Computed values

Al7EuInMn3Te16 (P1, no. 1) by HSE06 hybrid DFT (remark: the magnetic order is undecided) => net magnetic moment 0.4 μB/atom
Ni6Pd5W4 (Immm, no. 71) by r2SCAN meta-GGA => net magnetic moment 0.0 μB/atom
BeGeLa (P63/mmc, no. 194) by r2SCAN meta-GGA => net magnetic moment 0.2 μB/atom
CuFe2Ge4NiO24Sr8 (P4mm, no. 99) by r2SCAN meta-GGA (remark: the magnetic order is undecided) => net magnetic moment 0.0 μB/atom
Mg23O24Sr (Fmmm, no. 69) by HSE06 hybrid DFT => net magnetic moment 0.0 μB/atom
AgRbS2TeZr (P21/m, no. 11) by r2SCAN meta-GGA => net magnetic moment 0.0 μB/atom
O4RbSc15 (P-6m2, no. 187) by r2SCAN meta-GGA (remark: the magnetic order is undecided) => net magnetic moment 0.4 μB/atom
Be5N4Ti (Pmmn, no. 59) by r2SCAN meta-GGA => net magnetic moment 0.0 μB/atom